Q: What does DFT-HSE06 give for Sc substituting for Zr (site 1 of 2) in Zr4TiC5 [C2/m] (1 in 12)?
A: The density of electronic states g(E) within roughly 0.4 eV on either side of the Fermi level is 0.135 states/eV per atom.

Task: estimate the r2SCAN+rVV10 result for a neutral Ir-on-Ni antisite in YScIrNi [#216] (32-atom supercell).
Answer: density of electronic states g(E) within roughly 0.4 eV on either side of the Fermi level 0.515 states/eV per atom

Task: estimate the optB88-vdW result for a neutral Pt vacancy in RuPtNi2Al4 [P4mm] (32-atom cell).
Answer: density of electronic states g(E) within roughly 0.4 eV on either side of the Fermi level 0.405 states/eV per atom

Task: estimate the DFT-HSE06 result for a (001)-oriented MoIr2 surface [#141] (5.8 Å thick film) (remark: doubtful: it includes the strain energy of another functional's geometry).
Answer: surface energy γ 3.9 J m⁻²

Task: estimate the DFT-HSE06 result for neutral C at an interstitial site in YNi4Zn8 [#12] (26-atom supercell, referenced to the pure elements) (remark: doubtful: it includes the strain energy of another functional's geometry).
Answer: E_form 2.3 eV

Q: What does DFT-HSE06 give for a neutral Y vacancy in Y2Ge2Bi [#127] (30-atom supercell, referenced to the pure elements) (remark: doubtful: it includes the strain energy of another functional's geometry)?
A: The E_form is 2.5 eV.

Task: estimate the SOGGA result for a (100)-oriented Ru3PtNi2 surface [#51] (5.6 Å thick film).
Answer: density of electronic states g(E) within roughly 0.2 eV on either side of the Fermi level 1.630 states/eV per atom

Task: estimate the DFT-HSE06 result for a (010)-oriented RhAsS surface [#29] (5.8 Å thick film).
Answer: conduction band minimum below the vacuum level 4.4 eV